When a C atom (in C6H18N3Zr; bonded to 3 H and N; one of 6 alike) of the adsorbed product of the step N-H* + Zr(NMe2)4 → N-Zr(NMe2)3* + HNMe2 on NH2-functionalized α-cristobalite SiO2(101) (4.9 groups/nm²) (coverage 0.61 per nm²) is calculated with PBEsol ΔSCF on r²SCAN+rVV10 geometries (remark: its lab check passed, but had no case like this; one of several forms of this termination; the surface is metastable, as it has a lower form; the product may have lower forms), the binding energy Eb of the carbon 1s level with respect to the vacuum level of the surface without adsorbates (calibrated to one measured line) is 289.70 eV. We ran HSE06 ΔSCF on r²SCAN+rVV10 geometries on a C atom (in C4H13N2OTi; bonded to 3 H and N; C-N 1.44 Å; one of 2 alike) of the adsorbed product of the step O-Ti(NMe2)3* + H2O → O-Ti(NMe2)2(OH)* + HNMe2 (earlier: Ti(NMe2)4 binds at O-H and loses NMe2 as HNMe2) on amorphous Ta2O5 with 4.7 OH groups/nm² (coverage 0.79 per nm²) (remark: its lab check passed, but had no case like this; one small patch, and a learned potential made the glass; the surface is metastable, as it has a lower form; the product may have lower forms) and found that its binding energy Eb of the carbon 1s level with respect to the vacuum level of the surface without adsorbates (calibrated to one measured line) is 290.61 eV. When a C atom (in C6O5W; bonded to W, and to 3 Al of the surface) of reacted W(CO)6 (split into C6O5W (on Al) and O (on Al)) on bare Al(111) (coverage 0.91 per nm²) is calculated with RPBE ΔSCF on r²SCAN+rVV10 geometries (remark: its lab check passed, but had no case like this; other products may be lower), the C 1s core-level binding energy relative to EF (calibrated against one experimental peak) is 281.66 eV. When a C atom (bonded to H, O and 2 C) of intact adsorbed AlMe2(OiPr) on β-Si3N4(0001) with 6.0 OH and 6.0 NH per nm² (coverage 0.67 per nm²) is calculated with HSE06 ΔSCF on r²SCAN+rVV10 geometries (remark: its lab check passed, but had no case like this; the surface is metastable, as it has a lower form), the binding energy Eb of the carbon 1s level with respect to the vacuum level of the surface without adsorbates (calibrated to one measured line) is 291.75 eV. We ran PBEsol ΔSCF on r²SCAN+rVV10 geometries on a C atom (in C4H10N; bonded to 3 H and C; one of 2 alike) of reacted SiH2(NEt2)2 (split into C4H12NSi (on Si) and C4H10N (on Si)) on clean Si(100)-p(2×2) surface with asymmetric dimers (coverage 0.42 per nm²) (remark: its lab check passed, but had no case like this; other products may be lower) and found that its binding energy Eb of the carbon 1s level with respect to the vacuum level of the surface without adsorbates (calibrated to one measured line) is 289.47 eV. When a C atom (in C6H5CoO; bonded to H, 2 C and Co, and to Cu of the surface; one of 2 alike) of the adsorbed product of the step CoCp(CO)2 → Co(C5H5)(CO)* + CO* on clean (110) surface of copper (coverage 0.93 per nm²) is calculated with r²SCAN ΔSCF on r²SCAN+rVV10 geometries (remark: its lab check passed, but had no case like this; the product may have lower forms), the C 1s core-level binding energy relative to EF (calibrated against one experimental peak) is 284.65 eV. When a C atom (bonded to 3 H and C; one of 4 alike) of intact adsorbed SiH3(NiPr2) on bare monoclinic-phase ZrO2 (-111) substrate (coverage 0.75 per nm²) is calculated with HSE06 ΔSCF on r²SCAN+rVV10 geometries (remark: its lab check passed, but had no case like this), the binding energy Eb of the carbon 1s level with respect to the vacuum level of the surface without adsorbates (calibrated to one measured line) is 289.52 eV. We ran PBEsol ΔSCF on r²SCAN+rVV10 geometries on a C atom (in C2H5Zn; bonded to 2 H, C and Zn) of the adsorbed product of the step N-H* + ZnEt2 → N-ZnEt* + C2H6 on NH-terminated TiN(111) (1 ML of NH on the sites of the next N layer) (coverage 1.08 per nm²) (remark: its lab check passed, but had no case like this; an idealized termination; the product may have lower forms; the hole is probably overscreened in this small cell) and found that its C 1s core-level binding energy relative to EF (calibrated against one experimental peak) is 284.75 eV. We ran PBEsol ΔSCF on r²SCAN+rVV10 geometries on a C atom (bonded to 3 H and C; one of 2 alike) of intact adsorbed Ru(EtCp)2 on bare AlN(10-10) (coverage 0.59 per nm²) (remark: its lab check passed, but had no case like this; partly dissociated, with a bond stretched by over 18%) and found that its binding energy Eb of the carbon 1s level with respect to the vacuum level of the surface without adsorbates (calibrated to one measured line) is 290.32 eV. When a C atom (bonded to 3 H and C; one of 3 alike) of intact adsorbed Ta(NtBu)(NMe2)3 on hydroxylated α-Al2O3(0001) (15.3 bridging OH/nm²) (coverage 0.73 per nm²) is calculated with PBEsol ΔSCF on r²SCAN+rVV10 geometries (remark: its lab check passed, but had no case like this), the binding energy Eb of the carbon 1s level with respect to the vacuum level of the surface without adsorbates (calibrated to one measured line) is 288.85 eV. When a C atom (bonded to H and 2 C, and to Ru of the surface; one of 4 alike) of intact adsorbed (benzene)(1,3-cyclohexadiene)ruthenium on clean (0001) surface of ruthenium (coverage 0.99 per nm²) is calculated with PBEsol ΔSCF on r²SCAN+rVV10 geometries (remark: its lab check passed, but had no case like this; partly dissociated, with a bond stretched by over 18%), the C 1s core-level binding energy relative to EF (calibrated against one experimental peak) is 284.05 eV. We ran r²SCAN ΔSCF on r²SCAN+rVV10 geometries on a C atom (in C2H5S; bonded to 3 H and C) of reacted EtSH (split into C2H5S (on Ti) and H (on Ti)) on clean (0001) surface of titanium (coverage 0.84 per nm²) (remark: its lab check passed, but had no case like this; other products may be lower) and found that its C 1s core-level binding energy relative to EF (calibrated against one experimental peak) is 285.26 eV. When a C atom (in C2H5; bonded to 2 H and C, and to 3 Co of the surface) of the adsorbed product of the step ZnEt2 → ZnEt* + Et* on clean (0001) surface of cobalt (coverage 1.19 per nm²) is calculated with RPBE ΔSCF on r²SCAN+rVV10 geometries (remark: its lab check passed, but had no case like this; the product may have lower forms), the C 1s core-level binding energy relative to EF (calibrated against one experimental peak) is 284.17 eV. We ran PBEsol ΔSCF on r²SCAN+rVV10 geometries on a C atom (bonded to O and 2 C; one of 2 alike) of intact adsorbed acetylacetone (enol) on hydroxylated anatase TiO2(001) surface (4.7 terminal OH/nm²) (coverage 0.78 per nm²) (remark: the real surface's full reconstruction is left out; less sure, as electrons probably drifted into a level that the hole pulls down) and found that its binding energy Eb of the carbon 1s level with respect to the vacuum level of the surface without adsorbates (calibrated to one measured line) is 292.90 eV. When a C atom (bonded to 2 O and C, and to Ta of the surface) of intact adsorbed acetic acid on clean (110) surface of tantalum (coverage 0.81 per nm²) is calculated with PBEsol ΔSCF on r²SCAN+rVV10 geometries (remark: at best metastable, as a reacted form is lower), the C 1s core-level binding energy relative to EF (calibrated against one experimental peak) is 287.21 eV. When a C atom (in CO; bonded to O, and to Ir of the surface) of the adsorbed product of the step Ni(CO)4 → Ni(CO)3* + CO* on bare Ir(111) (coverage 0.98 per nm²) is calculated with RPBE ΔSCF on r²SCAN+rVV10 geometries (remark: its lab check passed, but had no case like this; the product may have lower forms), the C 1s core-level binding energy relative to EF (calibrated against one experimental peak) is 285.93 eV.